Computed values

gas-phase reaction InCl(OH)2 → InCl(OH) + OH
functional: PBE0-D3(BJ)
interatomic distance from indium to the oxygen atom of the leaving ligand in the reactant: 1.962 Å
total Wiberg-Mayer bond index to the leaving ligand: 0.83
relaxed force constant of the bond that breaks: 325 N/m
Σq_Bader over the atoms of the leaving ligand, reactant state: -0.59 e
ΔE_elec for dissociation into unrelaxed fragments: 346 kJ/mol

gas-phase reaction InMe3(OH2) → InMe3 + H2O
functional: PBE0-D3(BJ)
interatomic distance from indium to the oxygen atom of the leaving ligand in the reactant: 2.491 Å
total Wiberg-Mayer bond index to the leaving ligand: 0.21
relaxed force constant of the bond that breaks: 32 N/m
Σq_Bader over the atoms of the leaving ligand, reactant state: 0.04 e
ΔE_elec for dissociation into unrelaxed fragments: 43 kJ/mol